formula	symmetry	experiment	theory	result
hexagonal CrTiC2	#194	-	r2SCAN	D_calc 5.68 g/cm³; energy relative to competing phases 61 meV atom⁻¹; cohesive energy 6.28 eV per atom; DOS at the Fermi level 0.08 per eV per atom
triclinic RhCo3P8	#1	-	r2SCAN	D_calc 5.40 g/cm³; energy relative to competing phases 20 meV atom⁻¹; cohesive energy 4.45 eV per atom
orthorhombic Au5Ca2Sr	#38	-	r2SCAN	D_calc 10.07 g/cm³; cohesive energy 3.67 eV per atom; DOS at the Fermi level 0.29 per eV per atom
CsCuI4	Cm	-	r2SCAN+rVV10	D_calc 4.62 g/cm³; energy relative to competing phases 144 meV atom⁻¹; cohesive energy 2.36 eV per atom; DOS at the Fermi level 0.20 per eV per atom
orthorhombic Mg2Ba2SiAs4	#72	-	r2SCAN	D_calc 4.50 g/cm³; cohesive energy 3.58 eV per atom
Na2PtO3	C2/m	-	r2SCAN	D_calc 7.16 g/cm³; energy relative to competing phases 6 meV atom⁻¹; cohesive energy 4.06 eV per atom
monoclinic LaNaGeS4	#11	-	r2SCAN	D_calc 3.50 g/cm³; cohesive energy 4.37 eV per atom
tetragonal Ir2LaGe2	#139	-	r2SCAN	D_calc 11.86 g/cm³; energy relative to competing phases 10 meV atom⁻¹; cohesive energy 6.05 eV per atom; DOS at the Fermi level 0.31 per eV per atom
orthorhombic BiCaLi	#62	-	r2SCAN+rVV10	D_calc 5.53 g/cm³; energy relative to competing phases -85 meV atom⁻¹; cohesive energy 3.10 eV per atom
ZrTe	P-6m2	-	r2SCAN+D4	D_calc 7.55 g/cm³; energy relative to competing phases -41 meV atom⁻¹; DOS at the Fermi level 0.12 per eV per atom
rhombohedral Nb2ScB4C	#166	-	r2SCAN	D_calc 5.96 g/cm³; cohesive energy 7.00 eV per atom; DOS at the Fermi level 0.275 per eV per atom
TaRuAs	F-43m	-	r2SCAN	D_calc 11.35 g/cm³; energy relative to competing phases -26 meV atom⁻¹; cohesive energy 6.23 eV per atom
monoclinic SnBeLiF5	#12	-	r2SCAN+rVV10	D_calc 4.03 g/cm³; energy relative to competing phases 98 meV atom⁻¹; cohesive energy 4.63 eV per atom
tetragonal BeZrSi	#109	BeZrSi (filled NiAs type, P63/mmc): density 4.95 g/cm³ (X-ray diffraction)	r2SCAN	D_calc 4.87 g/cm³; DOS at the Fermi level 0.06 per eV per atom
monoclinic PdCuRbTe5	#11	-	r2SCAN	D_calc 5.69 g/cm³; energy relative to competing phases -4 meV atom⁻¹; cohesive energy 2.94 eV per atom
trigonal AgYTe2	#164	AgYTe2 (trigonal, CuScS2 type, P3m1): density 6.6 g/cm³ (X-ray)	r2SCAN+rVV10	D_calc 6.58 g/cm³; energy relative to competing phases 7 meV atom⁻¹; cohesive energy 4.19 eV per atom